Simulation summary

crystal; symmetry; method; net magnetic moment [μB/atom]
BaCo2GeP; #107; r2SCAN meta-GGA; 0.00
SrNiF4; P21/c; r²SCAN+U; 0.00
Rb2NpW3O12; #166; r²SCAN+U; 0.00
Mn3Fe; #11; r2SCAN meta-GGA; 0.00